| Formula | Case | Functional | Minimum F-Ru distance from the solute [Å] | Bader charge of solute F [e] | V_Voronoi of the F solute [Å3] |
|---|---|---|---|---|---|
| F impurity at the (11-21) symmetric tilt boundary with [1-100] tilt axis in hexagonal close-packed Ru | most stable site, one solute atom per 0.84 nm² | r2SCAN | 2.18 | -0.70 | 13.5 |